We ran HSE06 on Rb₂PdS₂ (space group No. 71) and found that its volume is 26.6 Å³/atom.
When NiCuIn₄ (space group No. 123) is calculated with LDA, the volume is 19.2 Å³/atom.